First-principles data

r2SCAN on r2SCAN+rVV10 geometries gives a Cl atom (bonded to Sn; Cl-Sn 2.33 Å; one of 3 alike) of intact adsorbed SnCl4 on (2×1)-reconstructed Si(100) surface with one Si–OH and one Si–H per dimer, all Si–OH on the same side of the row (coverage 0.85 per nm²) (remark: the surface is metastable, as it has a lower form; at best metastable, as a reacted form is lower) a Cl Bader charge (ground state) of -0.53 e and a spread of the Cl 2p3/2 initial-state shifts across like atoms (highest minus lowest) of 0.17 eV.